pyrite-type As2Pd / r2SCAN / ratio of absorption cross-section to particle volume for a small sphere suspended in water at wavelengths of 400 to 700 nm 8.6 μm²/μm³ / ratio of absorption cross-section to particle volume for a small sphere suspended in water at wavelengths of 700 to 1350 nm 2.9 μm²/μm³
Ag2HgS3SnTe in No. 8 / r2SCAN+rVV10 / bulk modulus B 46 GPa
B4EuRu4 in No. 142 / r2SCAN / average Bader charge of Eu 1.44 e / average Bader charge of Ru -0.12 e / average Bader charge of B -0.24 e
Ga12Mg6Rh in No. 148 / r2SCAN / reflectivity (450 nm) 75 % / reflectivity (550 nm) 76 % / reflectivity (633 nm) 76 % / reflectivity (650 nm) 77 %
AgBaZn in No. 187 / r2SCAN / Ba-site Vzz -3.68 ×10²¹ V/m² / η of the EFG at Ba 0.00 / magnitude of the Ba quadrupole coupling constant 21.0 MHz / highest NQR transition frequency for Ba 10.5 MHz / Ag-site Vzz 9.37 ×10²¹ V/m² / η of the EFG at Ag 0.00
AlHfIrPd in No. 216 / r2SCAN / plasma frequency ωp 5.11 eV / √⟨v_F²⟩ 5.68 ×10⁵ m/s / bulk resistivity × electron mean free path 11.3 ×10⁻¹⁶ Ω m²
Cr2O11Ti4 in No. 2 / r2SCAN+U / bulk/shear modulus ratio 1.84 / compressional wave velocity 8.84 km s⁻¹ / transverse speed of sound 4.97 km s⁻¹ / Debye-averaged speed of sound 5.53 km s⁻¹ / Debye temperature θD 756 K / amorphous limit of the lattice thermal conductivity 2.2 W m-1 K-1
Ba2O9Rb14 in No. 147 / r2SCAN + SOC / spin-splitting energy ΔE (VB) 0.00 meV / linear spin-splitting coefficient for holes 0.00 eV Å / conduction band spin-splitting energy 0.00 meV / linear spin-splitting coefficient of the conduction band 0.00 eV Å
Eu(OH)2·H2O in P21/m / r2SCAN / N(EF) 0.11 per eV per atom
Sr3As4S9 in Pna21 / r2SCAN / minimum arsenic–sulfur bond distance d_min 2.17 Å / minimum strontium–sulfur bond distance d_min 3.01 Å
AsNi2 in No. 129 / r2SCAN / hyperbolic bandwidth 0.00 eV / mean interband ε″ (800–2500 nm) 27
InSc3 in No. 59 / r2SCAN / N(EF) 0.66 per eV per atom